First-principles data

transition-state theory on r2SCAN+rVV10 run on bare Ru(0001), HfCl4 adsorbed on a full inhibitor layer of aniline (bound by aniline → C6H6N* + ½ H2; 1.9 per nm²), less one molecule per cell,, 1.57 nm² cell (remark: not checked against measurements; with estimated vibrations) finished: activation energy for molecular desorption from the Arrhenius equation at 250 °C = 3.38 eV, log10(A_des / s⁻¹) for molecular desorption at 250 °C = 17.6, decadic logarithm of the molecular desorption rate constant in s⁻¹ at 150 °C = -22.7, decadic logarithm of the molecular desorption rate constant in s⁻¹ at 250 °C = -15.0, decadic logarithm of the molecular desorption rate constant in s⁻¹ at 350 °C = -9.8
r2SCAN + a Boltzmann size-effect model run on antifluorite Rh2As, (110) surface orientation, in-plane transport direction orthogonal to [1-10], no grain boundaries, purely diffuse surface scattering (remark: not checked against measurements; its bulk resistivity comes from a calculation that missed its lab check) finished: square-wire resistivity at 295 K and 5 nm linewidth = 25.4 micro-ohm cm, square-wire resistivity at 295 K and 10 nm linewidth = 15.0 micro-ohm cm, square-wire resistivity at 295 K and 20 nm linewidth = 9.60 micro-ohm cm
PBE0-D3(BJ)//ωB97X-D3(BJ) run on gaseous RhI, name: rhodium monoiodide (remark: not checked against measurements) finished: EA (adiabatic) = 1.57 eV
ωB97M-V//ωB97X-D3(BJ) run on the gas-phase reaction HfCl4 + SiF(OH)(OSiH3)2 → Hf(OSiF(OSiH3)2)Cl3 + HCl, second reactant: a molecular model of a silanol beside a fluoride; surface modeled: silica (remark: not checked against measurements) finished: enthalpy change from reactants to products at 298 K = -13.5 kJ mol⁻¹, Gibbs free energy change for the reaction at 100 °C and 1 bar = 6.1 kJ mol⁻¹, Gibbs free energy change for the reaction at 200 °C and 1 bar = 11.6 kJ mol⁻¹, Gibbs free energy change for the reaction at 300 °C and 1 bar = 17.0 kJ mol⁻¹, Gibbs free energy change for the reaction at 400 °C and 1 bar = 22.4 kJ mol⁻¹
ωB97X-D3(BJ) run on gaseous Si(CH3)2(N(CH3)2)(OSiH2OSiH2OH) finished: μ_tot = 3.46 D
r2SCAN run on random fcc Au0.917Sn0.083 alloy sheared on (111) by half of 1/6[11-2], no solute redistribution (remark: rough) finished: fault-normal expansion = 0.09 angstrom
r2SCAN molecular dynamics run on bare TiN(100), recoil ejection of N from the surface, kick along the outward normal to the N atom, which has 5 N-Ti bonds to the surface and is outermost, 0.71 nm² cell at 0 K (remark: not checked against measurements) finished: outward E_kin of N after escape (estimate for 9.635 eV recoil) = 0.37 eV, outward E_kin of N after escape (estimate for 12.01 eV recoil) = 2.97 eV
RPBE//rev-vdW-DF2 run on the reaction Ti(CH3CH(CH3)O)* → Ti* + CH3CH(CH3)O* on Si-terminated C49-TiSi2(021) (axes a < c < b) (remark: the saddle has no imaginary mode on a rigid slab) finished: activation barrier relative to the adsorbed reactant = 2.03 eV